[GGA-PBEsol] AuSn2Sb2 in Aea2, +2% biaxial strain in the (001) plane, other dimensions held: mean distance to the nearest neighbour = 2.871 Å, shortest distance from Au to its first shell of neighbours = 2.871 Å, longest distance from Au to its first shell of neighbours = 3.006 Å
[GGA-PBE] Ce2Al2GeSi in Imm2, +2% uniaxial strain along [001], other dimensions held: mean distance to the nearest neighbour = 2.719 Å, shortest distance from Al to its first shell of neighbours = 2.450 Å, longest distance from Al to its first shell of neighbours = 2.502 Å
[GGA-PBEsol] monoclinic Al5InAs6 in Cm, No. 8, lattice fixed to that of InGa5As6: mean distance to the nearest neighbour = 2.463 Å, mean distance from the Al site to its 4 nearest neighbours = 2.460 Å
[r²SCAN] orthorhombic HInO2 in Pnnm, No. 58, lattice fixed to that of HGaO2: mean distance to the nearest neighbour = 1.368 Å, mean distance from the In site to its 6 nearest neighbours = 2.031 Å
[GGA-PBEsol] Ta2O5 in Pmmn, +2% biaxial strain in the (100) plane, other dimensions held: mean distance to the nearest neighbour = 1.913 Å, shortest distance from Ta to its first shell of neighbours = 1.864 Å, longest distance from Ta to its first shell of neighbours = 2.241 Å
[GGA-PBEsol] NbSi2CGe2 in P3m1, on the lattice of ZrSi2CGe2: mean distance to the nearest neighbour = 2.233 Å, mean distance from the Nb site to its 10 nearest neighbours = 2.963 Å
[GGA-PBE] trigonal Pb2SnSe3 in P-3m1, No. 164, lattice fixed to that of Pb2SnS3: mean distance to the nearest neighbour = 2.966 Å, mean distance from the Se site to its 6 nearest neighbours = 2.979 Å
[GGA-PBEsol] WC-type NbN in P-6m2, +2.25% biaxial strain in the (0001) plane, other dimensions held: mean distance to the nearest neighbour = 2.244 Å, shortest distance from Nb to its first shell of neighbours = 2.244 Å, longest distance from Nb to its first shell of neighbours = 2.244 Å
[PBE+D3(BJ)] monoclinic AsSb3Se2Te4 in Cm, No. 8, lattice fixed to that of ScSb3Se2Te4: mean distance to the nearest neighbour = 2.918 Å, mean distance from the As site to its 3 nearest neighbours = 2.725 Å
[DFT-LDA] rhombohedral Ga3AlSb4 in R3m, No. 160, strained +2.25% in shear between [0001] and [1-100]: mean distance to the nearest neighbour = 2.623 Å, shortest distance from Al to its first shell of neighbours = 2.631 Å, longest distance from Al to its first shell of neighbours = 2.654 Å
[GGA-PBE] hexagonal TaNbC2 in P-6, No. 174, lattice fixed to that of TaNbN2: mean distance to the nearest neighbour = 2.131 Å, mean distance from the C site to its 5 nearest neighbours = 2.149 Å
[r²SCAN] WSeTe, sheet, +4.8% biaxial strain in its plane: mean distance to the nearest neighbour = 2.646 Å, height between the outermost atoms = 3.346 Å, shortest distance from Se to its first shell of neighbours = 2.596 Å, longest distance from Se to its first shell of neighbours = 2.596 Å